Simulation summary

cubic RuTi intermetallic (Pm-3m), Re_Ti center, element-rich limits at μi = μi(pure element) or where a vacancy formation energy reaches zero, other compounds neglected
functional: r2SCAN meta-GGA
remark: not checked against measurements; may not be converged with the cell's size
defect formation energy of dissolved Re, Ru-rich chemical potentials, bulk Re reference: 0.90 eV
defect formation energy of dissolved Re, Ti-rich chemical potentials, bulk Re reference: 2.59 eV

a-SiOₓ (x = 1.75, Si40O70 model), one triplet O2 molecule, most stable location in one simulation box, center-to-nearest-atom distance in undisturbed glass: 2.97 Å, shortest O···O contact: 3.02 Å
functional: PBE0-D3(BJ) on r2SCAN+rVV10 geometries
remark: not checked against measurements; the glass is a bond-switching model; the search can miss sites where the gas takes an electron or reacts
solution energy (relative to the free gas, negative if bound): -0.20 eV

hexagonal titanium silicide (Ti5Si3) (P63/mcm), Bi_Si center
functional: RPBE on r2SCAN geometries
remark: not checked against measurements
solution energy of Bi relative to bulk Bi and bulk Si: 2.36 eV

single interstitial Rh atom in a-LaAlO3, +2 charge state, Fermi level at the middle of the gap, averaged over supercells using the most stable site in each
functional: r2SCAN meta-GGA
remark: not checked against measurements; a learned potential made the glass
E_sol vs. bulk Rh: 2.40 eV
dissolution energy with respect to a free Rh atom: -3.01 eV

trigonal vanadium nitride (V2N) (P-31m), B_i center, lowest-energy site, B referenced to B2H6 with H2 as by-product
functional: r2SCAN+rVV10 on rescaled r2SCAN geometries
remark: not checked against measurements; the lowest interstitial has a host atom off its site, which may take a high barrier to reach; in the undisturbed crystal it would dissolve less, bind to vacancies more strongly and perhaps move faster
heat of solution without zero-point correction: 0.65 eV
solution energy E_sol with r²SCAN ZPE: 0.34 eV

Mo3Si (Pm-3n), Sb on Si's site, rich limits set by the pure elements or spontaneous vacancies, ignoring other compounds
functional: r2SCAN meta-GGA
remark: not checked against measurements
defect formation energy of dissolved Sb, Mo-rich chemical potentials, bulk Sb reference: 0.64 eV
defect formation energy of dissolved Sb, Si-rich chemical potentials, bulk Sb reference: 1.96 eV

cubic Au (Fm-3m), B_i center, minimum-energy position, 6 Au around B, α-B (rhombohedral) as the B source
functional: PBEsol on rescaled r2SCAN geometries
remark: the same calculation in r2SCAN missed its lab check on heats of solution
heat of solution without zero-point correction: 1.59 eV

hexagonal Ti3SiC2 (P63/mmc), Li_i center
functional: optB86b-vdW on r2SCAN geometries
remark: not checked against measurements
E_sol(Li) vs. bulk Li: 1.34 eV